Calculated properties

Q: What does DLPNO-CCSD(T)/CBS//B3LYP-D4 plus ωB97M-V/SMD solvation give for the aqueous oxidation of the Si-B bond of SiH2(OH)-BH3⁻ (a cluster model of boron-doped silicon) by H2O2 with HF (3 further explicit waters, etchant at 1 mol/L, its parts already together, one-step oxidation) (remark: this method missed its lab check; another of the molecules may react from a side branch more easily; B3LYP-D4 and ωB97M-V disagree, so the saddle may be misplaced)?
A: The Gibbs energy of activation at 25 °C taken as the largest increase from the reactants or any preceding minimum is 110.4 kJ/mol and the common logarithm of the transition-state theory (TST) rate per bond per second with 1 molar pre-associated etchant at 25 °C is -6.6.

Q: What does ωB97M-V/C-PCM//B3LYP-D4 give for the aqueous oxidation of the Si-B bond of SiH2(OH)-BH3⁻ (a cluster model of boron-doped silicon) by ClO⁻ (3 further explicit waters, etchant at 1 mol/L, one-step oxidation) (remark: this method missed its lab check; continuum solvation is poor at so high a charge; only the oxidant's O transfer was searched, and its Cl transfer may be much faster)?
A: The Gibbs energy of activation at 25 °C taken as the largest increase from the reactants or any preceding minimum is 85.6 kJ/mol and the log10 of the reaction rate per bond in 1/s from the Eyring equation at 25 °C with 1 M etchant is -2.2.

Q: What does ωB97M-V/SMD//B3LYP-D4 give for the cleavage of the Si–Ge bond by HF in water for the Si(GeH<sub>3</sub>)(OH)F-GeH<sub>3</sub> cluster model of SiGe (3 further explicit waters, etchant at 1 mol/L, associative path) (remark: this method missed its lab check; ωB97M-V's barriers for Ge and SiGe are far above those from measured etch rates)?
A: The Gibbs energy of activation at 25 °C taken as the largest increase from the reactants or any preceding minimum is 57.1 kJ/mol, the log10 of the reaction rate per bond in 1/s from the Eyring equation at 25 °C with 1 M etchant is 2.8 and the Eyring log(k<sub>2</sub>/M⁻¹ s⁻¹) per bond at 25 °C and infinite dilution is 2.8.

Task: estimate the ωB97M-V/SMD//B3LYP-D4 result for Hf–O bond scission in Hf(OH)<sub>3</sub>-OHf(OH)<sub>3</sub>, a molecular model of HfO<sub>2</sub>, via acidic hydrolysis with H<sub>3</sub>O⁺ in water (6 further explicit waters, etchant at 1 mol/L, hydrolysis) (remark: this method missed its lab check; the metal has fewer neighbors than in many solids, so may react far more easily than its film; the metal may hold too few waters; ωB97M-V's barriers on metals are below measured ones; forms with a further bridge, which can be much lower, were left out).
Answer: Gibbs energy of activation at 25 °C taken as the largest increase from the reactants or any preceding minimum 62.3 kJ/mol and log10 of the reaction rate per bond in 1/s from the Eyring equation at 25 °C with 1 M etchant 1.9

Q: What does ωB97M-V/C-PCM//B3LYP-D4 give for the aqueous cleavage of the Si-Sb bond of SiH2(OH)-SbH2 (a cluster model of antimony-doped silicon) by OH⁻ with N(CH3)4⁺ (3 further explicit waters, etchant at 1 mol/L, its parts already together, an alternative to the lowest path found, associative path) (remark: this method missed its lab check)?
A: The Gibbs energy of activation at 25 °C taken as the largest increase from the reactants or any preceding minimum is 57.9 kJ/mol.

Task: estimate the DLPNO-CCSD(T)/CBS//B3LYP-D4 plus ωB97M-V/SMD solvation result for the H<sub>3</sub>PO<sub>4</sub>-facilitated splitting of the Si–N linkage of Si(OH)<sub>3</sub>-NH<sub>2</sub> (a molecular model of silicon nitride) by water in aqueous media (3 further explicit waters, etchant at 1 mol/L, associative path) (remark: this method missed its lab check; another of the molecules may react from a side branch more easily; ωB97M-V's Si-N barriers are far below those from measured etch rates).
Answer: Gibbs energy of activation at 25 °C taken as the largest increase from the reactants or any preceding minimum 34.5 kJ/mol and log10 of the reaction rate per bond in 1/s from the Eyring equation at 25 °C with 1 M etchant 6.8

Task: estimate the ωB97M-V/SMD//B3LYP-D4 result for the oxidation of the Ge–Si bond in the SiGe cluster model GeH<sub>2</sub>F-SiH<sub>3</sub> by HO<sub>2</sub>⁻ in water (3 further explicit waters, etchant at 1 mol/L, multistep oxidation) (remark: this method missed its lab check; counts from a minimum that may not be reached; ωB97M-V's barriers for Ge and SiGe are far above those from measured etch rates).
Answer: effective activation Gibbs energy at 25 °C (maximum rise above the lowest preceding minimum, reactants and off-path minima included) 37.8 kJ/mol, log10 of the reaction rate per bond in 1/s from the Eyring equation at 25 °C with 1 M etchant 6.2 and Eyring log(k<sub>2</sub>/M⁻¹ s⁻¹) per bond at 25 °C and infinite dilution 9.3

Task: estimate the LC-ωPBE-D3(BJ)/SMD//B3LYP-D4 result for the GeH<sub>2</sub>(SiH<sub>3</sub>)-H + ClO⁻ reaction (Ge-H oxidation in water, cluster model of SiGe) (3 further explicit waters, etchant at 1 mol/L, one-step oxidation) (remark: this method missed its lab check; B3LYP-D4 and ωB97M-V disagree, so the saddle may be misplaced; only the oxidant's O transfer was searched, and its Cl transfer may be much faster; ωB97M-V's barriers for Ge and SiGe are far above those from measured etch rates).
Answer: Gibbs energy of activation at 25 °C taken as the largest increase from the reactants or any preceding minimum 158.3 kJ/mol and log10 of the reaction rate per bond in 1/s from the Eyring equation at 25 °C with 1 M etchant -14.9

Task: estimate the ωB97M-V/C-PCM//B3LYP-D4 result for Si–O bond cleavage in SiF<sub>3</sub>-OSi(OH)<sub>3</sub> (a cluster model of SiO<sub>2</sub>) by HF<sub>2</sub>⁻ in aqueous solution (6 further explicit waters, etchant at 1 mol/L, associative path) (remark: this method missed its lab check).
Answer: effective activation Gibbs energy at 25 °C (maximum rise above the lowest preceding minimum, reactants and off-path minima included) 27.3 kJ/mol and log10 of the reaction rate per bond in 1/s from the Eyring equation at 25 °C with 1 M etchant 8.0

Q: What does r²SCAN-D4/SMD//B3LYP-D4 give for the Si-N cleavage reaction in silicon nitride wet etching by aqueous H<sub>2</sub>PO<sub>4</sub>⁻ (model cluster SiH(OH)<sub>2</sub>-NHSiH<sub>3</sub>) (3 further explicit waters, etchant at 1 mol/L, an alternative to the lowest path found, associative path) (remark: this method missed its lab check; rough, as a constrained structure stands in for a saddle; ωB97M-V's Si-N barriers are far below those from measured etch rates)?
A: The Gibbs energy of activation at 25 °C taken as the largest increase from the reactants or any preceding minimum is 60.0 kJ/mol.

Task: estimate the r²SCAN-D4/SMD//B3LYP-D4 result for the attack of HF(aq) that breaks the Si–N bond of Si(NH<sub>2</sub>)<sub>3</sub>-NH<sub>2</sub> (a cluster representing silicon nitride) (4 further explicit waters, etchant at 1 mol/L, associative path) (remark: this method missed its lab check; ωB97M-V's Si-N barriers are far below those from measured etch rates).
Answer: Gibbs energy of activation at 25 °C taken as the largest increase from the reactants or any preceding minimum 23.2 kJ/mol and log10 of the reaction rate per bond in 1/s from the Eyring equation at 25 °C with 1 M etchant 8.7

Q: What does LC-ωPBE-D3(BJ)/SMD//B3LYP-D4 give for the cleavage of the Sn–O bond by HF in water for the Sn(OH)<sub>3</sub>-OSn(OH)<sub>3</sub> cluster model of SnO<sub>2</sub> (1 further explicit water, etchant at 1 mol/L, an alternative to the lowest path found, a path on which the metal first binds the new group) (remark: this method missed its lab check; the metal has fewer neighbors than in many solids, so may react far more easily than its film; the metal may hold too few waters; ωB97M-V's barriers on metals are below measured ones; forms with a further bridge, which can be much lower, were left out)?
A: The Gibbs energy of activation at 25 °C taken as the largest increase from the reactants or any preceding minimum is 54.4 kJ/mol.

Q: What does LC-ωPBE-D3(BJ)/SMD//B3LYP-D4 give for H<sub>2</sub>PO<sub>4</sub>⁻-induced Si–O scission of Si(NH<sub>2</sub>)<sub>3</sub>-OSiH<sub>3</sub> (SiON cluster model) in water (3 further explicit waters, etchant at 1 mol/L, associative path) (remark: this method missed its lab check; probably overstates the barrier, as another protonated group would leave first)?
A: The Gibbs energy of activation at 25 °C taken as the largest increase from the reactants or any preceding minimum is 100.0 kJ/mol and the log10 of the reaction rate per bond in 1/s from the Eyring equation at 25 °C with 1 M etchant is -4.7.

Task: estimate the LC-ωPBE-D3(BJ)/SMD//B3LYP-D4 result for In–N bond cleavage in In(OH)F(H<sub>2</sub>O)-NHIn(OH)<sub>2</sub>(H<sub>2</sub>O) (a cluster model of InN) by OH⁻ in aqueous solution (3 further explicit waters, etchant at 1 mol/L, hydrolysis) (remark: this method missed its lab check; the metal has fewer neighbors than in many solids, so may react far more easily than its film; the metal may hold too few waters; ωB97M-V's barriers on metals are below measured ones; forms with a further bridge, which can be much lower, were left out).
Answer: Gibbs energy of activation at 25 °C taken as the largest increase from the reactants or any preceding minimum 64.4 kJ/mol and log10 of the reaction rate per bond in 1/s from the Eyring equation at 25 °C with 1 M etchant 1.5

Q: What does ωB97M-V/C-PCM//B3LYP-D4 give for Ga–N bond cleavage in Ga(OH)F(H<sub>2</sub>O)-NHGa(OH)<sub>2</sub>(H<sub>2</sub>O) (a cluster model of GaN) by HF<sub>2</sub>⁻ in aqueous solution (3 further explicit waters, etchant at 1 mol/L, a path on which the metal first binds the new group) (remark: this method missed its lab check; the metal has fewer neighbors than in many solids, so may react far more easily than its film; the metal may hold too few waters; ωB97M-V's barriers on metals are below measured ones; forms with a further bridge, which can be much lower, were left out)?
A: The Gibbs energy of activation at 25 °C taken as the largest increase from the reactants or any preceding minimum is 65.0 kJ/mol and the log10 of the reaction rate per bond in 1/s from the Eyring equation at 25 °C with 1 M etchant is 1.4.

Q: What does ωB97M-V/SMD//B3LYP-D4 give for Si(CH<sub>3</sub>)(OH)<sub>2</sub>–OSiH<sub>3</sub> + HF (aqueous Si–O cleavage, low-k organosilicate cluster model) (4 further explicit waters, etchant at 1 mol/L, associative path) (remark: this method missed its lab check)?
A: The Gibbs energy of activation at 25 °C taken as the largest increase from the reactants or any preceding minimum is 66.7 kJ/mol, the log10 of the reaction rate per bond in 1/s from the Eyring equation at 25 °C with 1 M etchant is 1.1 and the Eyring log(k<sub>2</sub>/M⁻¹ s⁻¹) per bond at 25 °C and infinite dilution is 1.1.

Q: What does ωB97M-V/SMD//B3LYP-D4 give for hydrated F⁻ cleaving the Si-Si bond of SiF<sub>3</sub>-SiF<sub>3</sub>, a cluster model of silicon (3 further explicit waters, etchant at 1 mol/L, associative path) (remark: this method missed its lab check)?
A: The Gibbs energy of activation at 25 °C taken as the largest increase from the reactants or any preceding minimum is 42.9 kJ/mol and the log10 of the reaction rate per bond in 1/s from the Eyring equation at 25 °C with 1 M etchant is 5.3.

Q: What does ωB97M-V/SMD//B3LYP-D4 give for Ge–Ge bond rupture on NH<sub>2</sub>O⁻ attack in aqueous medium (germanium represented by the cluster GeH(OH)<sub>2</sub>–GeH<sub>3</sub>) (3 further explicit waters, etchant at 1 mol/L, associative path) (remark: this method missed its lab check; ωB97M-V's barriers for Ge and SiGe are far above those from measured etch rates)?
A: The Gibbs energy of activation at 25 °C taken as the largest increase from the reactants or any preceding minimum is 69.6 kJ/mol, the log10 of the reaction rate per bond in 1/s from the Eyring equation at 25 °C with 1 M etchant is 0.6 and the Eyring log(k<sub>2</sub>/M⁻¹ s⁻¹) per bond at 25 °C and infinite dilution is 0.6.

Q: What does LC-ωPBE-D3(BJ)/SMD//B3LYP-D4 give for the aqueous cleavage of the Si-H bond of SiH2(CH3)-H (a cluster model of hydrogen-rich SiC or SiCO) by F⁻ (3 further explicit waters, etchant at 1 mol/L, associative path) (remark: this method missed its lab check)?
A: The Gibbs energy of activation at 25 °C taken as the largest increase from the reactants or any preceding minimum is 113.7 kJ/mol and the log10 of the reaction rate per bond in 1/s from the Eyring equation at 25 °C with 1 M etchant is -7.1.

Task: estimate the ωB97M-V/SMD//B3LYP-D4 result for the aqueous cleavage of the Si-O bond of Si(OH)2-O in the ring Si(OH)2O(SiH2O) (a cluster model of strained SiO2) by two HF (3 further explicit waters, etchant at 1 mol/L, its parts already together, an alternative to the lowest path found, associative path) (remark: this method missed its lab check).
Answer: Gibbs energy of activation at 25 °C taken as the largest increase from the reactants or any preceding minimum 38.4 kJ/mol

Q: What does ωB97M-V/SMD//B3LYP-D4 give for the aqueous cleavage of the Si-N bond of SiF3-N(SiH3)2 (a cluster model of silicon nitride) by F⁻ (1 further explicit water, etchant at 1 mol/L, associative path) (remark: this method missed its lab check; with so few waters the barrier may be far off; ωB97M-V's Si-N barriers are far below those from measured etch rates)?
A: The Gibbs energy of activation at 25 °C taken as the largest increase from the reactants or any preceding minimum is 73.3 kJ/mol and the log10 of the reaction rate per bond in 1/s from the Eyring equation at 25 °C with 1 M etchant is 0.0.

Q: What does PBE0-D3(BJ)/SMD//B3LYP-D4 give for the aqueous cleavage of the Si-H bond of SiH2(NH2)-H (a cluster model of hydrogen-rich nitride or polysilazane) by HF (3 further explicit waters, etchant at 1 mol/L, a second alternative to the lowest path found, associative path) (remark: this method missed its lab check)?
A: The Gibbs energy of activation at 25 °C taken as the largest increase from the reactants or any preceding minimum is 105.3 kJ/mol.

Q: What does r²SCAN-D4/SMD//B3LYP-D4 give for the acid hydrolysis reaction of Si(OH)<sub>3</sub>-OTi(OH)<sub>3</sub> with H<sub>3</sub>O⁺ (aqueous Si–O cleavage, Ti silicate cluster model) (3 further explicit waters, etchant at 1 mol/L, an alternative to the lowest path found, associative path) (remark: this method missed its lab check; the metal has fewer neighbors than in many solids, so may react far more easily than its film; the metal may hold too few waters; forms with a further bridge, which can be much lower, were left out)?
A: The Gibbs energy of activation at 25 °C taken as the largest increase from the reactants or any preceding minimum is 47.5 kJ/mol.

Q: What does LC-ωPBE-D3(BJ)/SMD//B3LYP-D4 give for the cleavage of the Ta–O bond by H<sub>3</sub>PO<sub>4</sub> in water for the TaO(OH)<sub>2</sub>-OTaO(OH)<sub>2</sub> cluster model of Ta<sub>2</sub>O<sub>5</sub> (6 further explicit waters, etchant at 1 mol/L, an alternative to the lowest path found, a path on which the metal first binds the new group) (remark: this method missed its lab check; the metal has fewer neighbors than in many solids, so may react far more easily than its film; the metal may hold too few waters; ωB97M-V's barriers on metals are below measured ones; forms with a further bridge, which can be much lower, were left out)?
A: The Gibbs energy of activation at 25 °C taken as the largest increase from the reactants or any preceding minimum is 73.3 kJ/mol.